(11-20) rhombohedral Sb surface, t_film = 6.5 Å by PET-MAD-S 1.6 (machine-learned potential) -> surface energy 0.6 J/m2
(100) Ti2IrNiGe2 surface [#31], t_film = 7.7 Å by PET-OMat-S (machine-learned potential) -> surface energy 1.9 J/m2
(010) CrTaN2 surface [#8], t_film = 6.2 Å by LDA (remark: not the ground state; doubtful: it includes the strain energy of another functional's geometry) -> surface energy 1.7 J/m2
(11-20) ilmenite NaBiO3 surface, t_film = 8.4 Å by r²SCAN+rVV10 -> surface energy 1.2 J/m2
SnGeSSe [R3m], (11-20) surface, 4.0 Å film by r2SCAN -> surface energy 0.2 J/m2
(100) RuC2 surface [#59], t_film = 5.1 Å by r²SCAN+rVV10 (remark: doubtful: it includes the strain energy of another functional's geometry) -> surface energy 3.4 J/m2
(111) CaF2-type NiSi2 surface, t_film = 12.6 Å by PBE -> surface energy 1.0 J/m2
(001) CoWP surface [#62], t_film = 13.4 Å by PBEsol -> surface energy 2.8 J/m2
(001) Ti2GeSi3 surface [#13], t_film = 6.4 Å by PBE (remark: doubtful: it includes the strain energy of another functional's geometry) -> surface energy 1.7 J/m2
FeNiB2 [Pmn21], (010) surface, 10.2 Å film by PBEsol (remark: doubtful) -> surface energy 2.8 J/m2
(110) Rh surface, t_film = 6.7 Å by PBE (remark: doubtful: it includes the strain energy of another functional's geometry) -> surface energy 2.4 J/m2
(010) ZnTiO3 surface [#33], t_film = 7.6 Å by MACE-MPA-0 (machine-learned potential) -> surface energy 1.0 J/m2
(11-20) BeCdZnSe3 surface [#156], t_film = 7.9 Å by PBEsol+D3(BJ) (remark: doubtful: it includes the strain energy of another functional's geometry) -> surface energy 0.5 J/m2
(110) NiW surface [#123], t_film = 11.2 Å by PBE (remark: doubtful: it includes the strain energy of another functional's geometry) -> surface energy 2.7 J/m2
(110) PtNi3Al4 surface [#123], t_film = 6.1 Å by PBEsol -> surface energy 1.6 J/m2
(111) alpha-Fe surface, t_film = 7.2 Å by PBEsol -> surface energy 3.2 J/m2; vs lab value: Fe (δ, Im-3m): mean surface energy = 2.22 J/m² (high temperature, near melting point)
(11-20) anti-CdI2-type Ag2F surface, t_film = 7.4 Å by LDA (remark: doubtful: it includes the strain energy of another functional's geometry) -> surface energy 1.0 J/m2
Al3P2As [Imm2], (100) surface, 3.9 Å film by PET-OMAD-S (machine-learned potential) -> surface energy 0.8 J/m2
(110) MnCoPdNi surface [#25], t_film = 6.5 Å by PBE -> surface energy 1.6 J/m2
(100) In3AsSb2 surface [#119], t_film = 6.8 Å by WC (remark: doubtful: it includes the strain energy of another functional's geometry) -> surface energy 0.5 J/m2
(111) Mn surface [#225], t_film = 14.0 Å by PBE (remark: doubtful: it includes the strain energy of another functional's geometry) -> surface energy 2.5 J/m2
(11-20) A-type Y2O3 surface, t_film = 5.5 Å by LDA -> surface energy 1.9 J/m2; vs lab value: Y2O3 (cubic, Ia-3): mean surface energy = 1.66 J/m² (surface enthalpy)
FeB-type TiSi [Pnma], (010) surface, 5.5 Å film by PET-OMat-S (machine-learned potential) -> surface energy 1.9 J/m2
(11-20) Hf2Zr2CN3 surface [#160], t_film = 8.1 Å by PET-OMAD-S (machine-learned potential) -> surface energy 3.0 J/m2
(11-20) 15R-ZnS surface [#160], t_film = 7.6 Å by PET-OMAD-S (machine-learned potential) -> surface energy 0.5 J/m2
(0001) α-Ga2O3 surface [#167], t_film = 9.1 Å by PBE+D3(BJ) (remark: doubtful: it includes the strain energy of another functional's geometry) -> surface energy 1.5 J/m2
(110) CaHF surface [#216], t_film = 9.5 Å by PBE (remark: doubtful: it includes the strain energy of another functional's geometry) -> surface energy 0.5 J/m2
(11-20) MnCoSn surface [#194], t_film = 8.6 Å by PBEsol -> surface energy 1.4 J/m2
Pd3B [Pnma], (001) surface, 7.2 Å film by PET-MAD-S 1.6 (machine-learned potential) -> surface energy 1.5 J/m2
(110) ThGe2 surface [#141], t_film = 4.3 Å by r2SCAN -> surface energy 1.0 J/m2
rutile VO2 [P42/mnm], (100) surface, 9.1 Å film by r2SCAN (remark: doubtful: it includes the strain energy of another functional's geometry) -> surface energy 0.7 J/m2
(010) Pt3S2Se4 surface [#12], t_film = 5.6 Å by PBEsol -> surface energy 1.2 J/m2